First-principles data

Formula; Symmetry; System; Functional; Energy to give off F2 [eV per molecule]; Mass that the first step gives off as F2 [%]
AgK2F6; C2/m; -; r²SCAN; 1.40; 6.3
PbSiF6; R-3; -; r²SCAN; 8.34; 10.9
Cs2KVF6; Fm-3m; -; r2SCAN+U; 9.77; 12.1
CsRbAgF6; Cm; -; r²SCAN; 1.43; 2.9
Pb2Cs3F11; I4/mmm; species: F2; r²SCAN; 2.51; 1.5
RhRb2F6; P-3m1; -; r²SCAN; 4.32; 4.9
AuNaF6; R-3; -; r²SCAN; 1.55; 11.4
RbAgF6; R-3; -; r²SCAN; 0.61; 12.4
LiAuF6; R-3; -; r²SCAN; 1.59; 12.0
CrZnF6; R-3; -; r2SCAN+U; 2.24; 8.2
AgLiF4; C2/c; -; r²SCAN; 2.00; 10.0
CuBF6; C2/m; -; r²SCAN; 1.82; 10.1